Task: estimate the RPBE//r2SCAN+rVV10 result for the reaction H(surface) + HBr(g) → Br(surface) + H2(g) on Si(100)(2×1)-H (one H atop each dimer atom) with 6.8 Br per nm² substituted for H (periodic surface cell, 1.18 nm² in area) (remark: r2SCAN+rVV10 missed its lab check on metals).
Answer: mean energy change of the reaction on going from zero to this coverage -0.56 eV and average reaction energy from 5.1 per nm² to this coverage -0.40 eV

Q: What does RPBE//r2SCAN+rVV10 give for the reaction OH(surface) + 1/2 F2(g) → F(surface) + 1/2 O2(g) + 1/2 H2(g) on hydroxylated monoclinic ZrO2 (-111) slab, 4.5 bridging OH per nm², 1.5 OH per nm² replaced by F (periodic surface cell, 1.33 nm² in area) (remark: not checked against measurements)?
A: The mean energy change of the reaction on going from zero to this coverage is -0.95 eV.

Task: estimate the r2SCAN+rVV10 result for the reaction O(surface) + 2 HBr(g) → 2 Br(surface) + H2O(g) on initially bare In2O3(111) slab in the bixbyite structure with 3.4 O/nm² removed and 2 Br added in place of each (periodic surface cell, 1.78 nm² in area) (remark: not checked against measurements; a rebuilt layer, which a real surface needn't reach).
Answer: mean energy change of the reaction on going from zero to this coverage -2.63 eV and average reaction energy from 1.7 per nm² to this coverage -1.85 eV

Q: What does r2SCAN+rVV10 give for the reaction NH2(surface) + HCl(g) → Cl(surface) + NH3(g) on rearranged form of α-cristobalite SiO2(101) with NH2, after replacing 0.6 NH2 per nm² by Cl (periodic surface cell, 1.63 nm² in area) (remark: not checked against measurements; the surface is metastable, as it has a lower form)?
A: The mean energy change of the reaction on going from zero to this coverage is -0.27 eV.

Q: What does RPBE//r2SCAN+rVV10 give for the reaction HCl(g) → HCl(surface, split or whole) on initially bare anatase TiO2(101), after adsorbing 7.8 HCl per nm² (1.16 nm² cell) (remark: not checked against measurements)?
A: The mean energy change of the reaction on going from zero to this coverage is -0.30 eV and the average reaction energy from 5.2 per nm² to this coverage is 0.08 eV.

Q: What does HSE06//r2SCAN+rVV10 give for the reaction NH2(surface) + 1/2 F2(g) → F(surface) + 1/2 N2(g) + H2(g) on AlN(10-10), with one NH2 on each top Al and one H on each top N, after replacing 6.5 NH2 per nm² by F (periodic surface cell, 0.93 nm² in area) (remark: not checked against measurements)?
A: The mean energy change of the reaction on going from zero to this coverage is -3.06 eV.

Task: estimate the r2SCAN+rVV10 result for the reaction HF(g) → HF(surface, split or whole) on β-Si3N4(10-10) with 3.0 HF/nm² adsorbed on the bare surface (periodic surface cell, 1.32 nm² in area) (remark: not checked against measurements; a rebuilt layer, which a real surface needn't reach).
Answer: mean energy change of the reaction on going from zero to this coverage -4.84 eV and average reaction energy from 2.3 per nm² to this coverage -4.56 eV

Q: What does RPBE//r2SCAN+rVV10 give for the reaction 1/2 Cl2(g) → Cl(surface) on Al(111) slab, initially bare, with Cl surface coverage of 14.5 atoms per square nanometre (periodic surface cell, 0.83 nm² in area) (remark: r2SCAN+rVV10 missed its lab check; a rebuilt layer, which a real surface needn't reach)?
A: The mean energy change of the reaction on going from zero to this coverage is -1.85 eV and the average reaction energy from 10.9 per nm² to this coverage is -1.78 eV.